| Formula | System | Functional | Remark | Quadrupole coupling C_Q of ¹⁷O [MHz] |
|---|---|---|---|---|
| InGaZnO4 in the amorphous state | O atom (bonded to 2 In and 1 Ga; 3.33 Å from the defect) at interstitial H (charge -1; as H on metal; nearest metals Zn at 1.6 Å, Zn at 1.7 Å, In at 3.2 Å, In at 3.2 Å and Ga at 3.3 Å) | HSE06 on r2SCAN geometries | such values missed their lab check; a learned potential made the glass; usually not the lowest form at this charge | 4.69 |